compound & symmetry & case & functional & remark & result & measured \\
\hline
K$_{2}$RbAsF$_{6}$ & Fm-3m, #225 & - & r²SCAN & - & median ħω of optical transitions 10.57 eV & - \\
MnSn$_{2}$TaO$_{8}$ & Immm, #71 & - & HSEsol & - & largest local spin magnetic moment μ$_{spin}$ 3.517 μ_B & - \\
VSnS$_{3}$Se & Ima2, #46 & +2% biaxial strain parallel to (001) & PBEsol+DMFT & - & maximum dynamically screened moment of a d shell in the paramagnetic state 0.817 μ_B; maximum instantaneous local moment of a d shell 1.917 μ_B; ratio of the quasiparticle effective mass to the band mass 1.683 & - \\
Pb$_{4}$SnS$_{4}$Te & I4mm, #107 & uniaxially strained by +0.5% along [100] & r²SCAN & - & V/N 28.9 A^3/atom & - \\
TiWS$_{3}$Se & R3m, #160 & - & r²SCAN+D3(BJ) & - & density of electronic states g(E) within roughly 0.2 eV on either side of the Fermi level 0.354 states/eV per atom; modulus of rigidity (Hill average) 32.68 GPa; Hill Young's modulus E$_{H}$ 81.46 GPa; stiffness matrix element C11 194.9 GPa; stiffness matrix element C12 57.15 GPa; stiffness matrix element C13 11.67 GPa & - \\
AlB$_{6}$Sb$_{7}$ & R3, #146 & - & TASK & - & electron effective mass 0.29 m_e & - \\
Ta3Mo5 & Imm2 & +1% biaxial strain in the (100) plane & r²SCAN & - & theoretical band gap E$_{g}$ 0.00 eV & - \\
TiSnPtTe$_{6}$ & Cm, #8 & -1.2% biaxial strain parallel to (010) & r²SCAN+rVV10 & - & a 14.91 angstrom; b 4.019 angstrom; c 8.982 angstrom; mass density 7.243 g cm⁻³; average nearest-neighbour interatomic distance 2.750 angstrom; shortest bond length from Sn to its first coordination sphere 2.882 angstrom & - \\
Li2RaSiSe4 & I-42m & - & sX-LDA & - & V/N 24.6 A^3/atom & - \\
BaHfPb2O6 & P4mm & - & revTPSS & doubtful: it includes the strain energy of another functional's geometry & ΔH$_{f}$ -2.16 eV/atom & - \\
pilsenite (Bi$_{4}$Te$_{3}$) & - & - & GGA-PBEsol & - & a 4.441 angstrom; c 41.46 angstrom; mass density 8.572 g cm⁻³; average nearest-neighbour interatomic distance 3.094 angstrom & a = 4.446, c = 41.94 Å (pilsenite, X-ray diffraction), density 8.45 g/cm³ (pilsenite) \\
Tl2RhCl2Br4 & C2/m & - & r²SCAN & - & V/N 27.9 A^3/atom & - \\
TiLiAu & I4mm, #107 & - & SevenNet-0 (machine-learned potential) & not the ground state & stiffness matrix element C44 27.08 GPa; Hill-averaged Poisson ratio 0.427 & - \\
InTa$_{3}$Bi$_{5}$ & P6/mmm, #191 & -3% biaxial (10-10) strain at constant perpendicular cell length & HSE & doubtful: the k-mesh, or the interpolation on it, may be too coarse & density of electronic states g(E) within roughly 0.2 eV on either side of the Fermi level 0.448 states/eV per atom & - \\
Cs2NaNbOF5 & I4mm & +0.5% uniaxial strain along [110] & SevenNet-0 (machine-learned potential) & - & V/N 18.2 A^3/atom & - \\
Ag2HgSiS4 & Pmn21 & - & MACE-MPA-0 (machine-learned potential) & without LO-TO splitting & highest phonon wavenumber at q = 0 (without LO–TO splitting) 463 cm⁻¹ & - \\
BaAgAl2 & R-3m & - & HSE & - & density of electronic states g(E) within roughly 0.2 eV on either side of the Fermi level 0.640 states/eV per atom; avg. Fermi velocity v$_{F}$ 4.709 10⁵ m/s; modulus of rigidity (Hill average) 24.90 GPa; Hill Young's modulus E$_{H}$ 62.47 GPa; stiffness matrix element C11 101.4 GPa; stiffness matrix element C12 29.96 GPa & - \\
Mg$_{2}$GaAl$_{3}$O$_{8}$ & R3m, #160 & - & GGA-PBEsol & without LO-TO splitting & highest phonon wavenumber at q = 0 (without LO–TO splitting) 748 cm⁻¹ & - \\
ordered Hg$_{0.5}$Zn$_{0.5}$O & R-3m, #166 & - & HSE & - & theoretical lowest direct band-gap energy E$_{dir}$ 2.477 eV & - \\
Mn$_{2}$CoInN & P4/mmm, #123 & +2% biaxial (001) strain at constant perpendicular cell length & PET-OMat-S (machine-learned potential) & - & elastic strain energy 4.665 meV/atom; average in-plane stress (tensile positive) 2.780 GPa & - \\
TaTi$_{5}$Pt$_{2}$ & P-4m2, #115 & - & r²SCAN-L & - & density of electronic states g(E) within roughly 0.2 eV on either side of the Fermi level 0.959 states/eV per atom & - \\
Ag$_{2}$HgSiSe$_{4}$ & I-42m, #121 & - & optPBE-vdW & - & ΔH$_{f}$ -0.21 eV/atom & - \\
VMn$_{3}$Se$_{6}$ & R-3, #148 & +1.6% biaxial strain parallel to (0001) & r²SCAN & - & V/N 21.3 A^3/atom & - \\
MoIr3Co2 & C2/m & - & GGA-PBEsol & - & minimum optical phonon frequency ω$_{min}$ at the Γ point (imaginary modes negative) 111.2 cm⁻¹ & - \\
C$_{6}$H$_{5}$IN$_{2}$ & P-1, #2 & - & r²SCAN+D3(BJ) & - & bulk modulus K 7 GPa & - \\
LaYbH$_{2}$O$_{4}$ & Pm, #6 & - & RS-DDH & 4f levels left out & theoretical lowest direct band-gap energy E$_{dir}$ 6.317 eV; median ħω of optical transitions 12.37 eV & - \\
CBr3F3Ge & C2/m & - & r²SCAN+D3(BJ) & - & V/N 24.5 A^3/atom & - \\
B2 NiAl & - & - & r²SCAN & - & mass density 6.059 g cm⁻³; average nearest-neighbour interatomic distance 2.480 angstrom; a 2.864 angstrom; average distance from the Al site to its 8 nearest neighbors 2.480 angstrom & density 5.88 g/cm³, a = 2.882 Å (B2) \\
Cs$_{2}$MnF$_{4}$ & Fmmm, #69 & - & LDA & - & electron effective mass 0.55 m_e & - \\
TiFeO$_{3}$ & R-3c, #167 & - & HSE & not the ground state & magnetic moment per atom 0.80 μB/atom & - \\
Rb$_{3}$AlF$_{6}$ & I4/m, #87 & - & HSE & doubtful & directionally averaged hole effective mass (harmonic mean) 8.527 m_e & - \\
Cs$_{4}$K$_{2}$SbP & P-6m2, #187 & uniaxial [0001] strain of +2%, laterally clamped & SCAN0 & - & theoretical band gap E$_{g}$ 1.38 eV & - \\